SevenNet-l3i5 (machine-learned potential) gives VCoNi2 (P4/mmm) (remark: doubtful: the cell and its end members may not have kept one structure) a formation energy referenced to the Pm-3m phases of VCo3 and VNi3 of -1.380 meV per atom.